DFT results

[r2SCAN+D3(BJ)] Hf2Zr2SnS10 (C2/m): hole mass (harmonic mean over directions) = 0.838 m_e
[HSE12s] Pb2CdSSe2 (Imm2) (remark: doubtful): hole mass (harmonic mean over directions) = 0.301 m_e
[SCAN+rVV10] MgMoO4 (P4/nbm, No. 125): hole mass (harmonic mean over directions) = 2.557 m_e
[rev-vdW-DF2] ZnCdHgS3 (Cc, No. 9): hole mass (harmonic mean over directions) = 0.241 m_e
[r2SCAN+D3(BJ)-ATM] NaBi2NbO6 (P2_1/c, No. 14) (remark: doubtful): hole mass (harmonic mean over directions) = 0.830 m_e
[SG4] Ga2NbPO8 (P-4) (remark: doubtful): hole mass (harmonic mean over directions) = 6.460 m_e
[LDA+U] Ta2Cr2O11 (R-3m, No. 166), 2D sheet, number of layers: 2 (remark: doubtful): hole mass (harmonic mean over directions) = 1.429 m_e
[GGA-PBEsol] In2AlGaSe4 (P1, No. 1): hole mass (harmonic mean over directions) = 0.301 m_e, shear modulus (Hill average) = 12.26 GPa, Young's modulus (Hill average) = 31.17 GPa, highest zone-centre vibration of the computed cell = 371.8 cm⁻¹, energy of mixing from InAlSe2 and InGaSe2 in the P-1 structure = 1.072 meV/atom, Poisson's ratio (Hill average) = 0.271
[r²SCAN] RaPtBr3Cl3 (Cm): hole mass (harmonic mean over directions) = 1.573 m_e, energy of mixing from RaPtCl6 and RaPtBr6 in the R-3m structure = 8.495 meV/atom
[rev-vdW-DF2] 2H-SnS2 (P-3m1, No. 164): hole mass (harmonic mean over directions) = 0.776 m_e
[HSE] Be3HgTe3S (R3m, No. 160): hole mass (harmonic mean over directions) = 0.301 m_e, shear modulus (Hill average) = 32.38 GPa, Young's modulus (Hill average) = 82.28 GPa, energy of mixing from Be3HgTe4 and Be3HgS4 in the P-43m structure = 54.54 meV/atom, Poisson's ratio (Hill average) = 0.271, longitudinal speed of sound in a polycrystal = 4.218 km/s
[r2SCAN+rVV10] SnGeS2Se2 (P2_1/m, No. 11), 2D sheet, 1 ML: hole mass (harmonic mean over directions) = 0.521 m_e
[r2SCAN+SOC] half-Heusler HfRhAs (F-43m, No. 216): hole mass (harmonic mean over directions) = 0.254 m_e
[vdW-DF-cx] Ba2HfZrF12 (C222) (remark: doubtful: it relaxed to a cell whose proportions differ from the given one's by over 8%): hole mass (harmonic mean over directions) = 3.663 m_e, energy of mixing from BaZrF6 and BaHfF6 in the Cmme structure = 0.093 meV/atom
[HSE] Cd3ZnSTe2Se (Pm, No. 6): hole mass (harmonic mean over directions) = 0.251 m_e, energy of mixing from Cd3ZnSTe3 and Cd3ZnSSe3 in the Amm2 structure = 19.47 meV/atom
[LDA] TlNO2 (P3_121, No. 152) (remark: doubtful): hole mass (harmonic mean over directions) = 1.513 m_e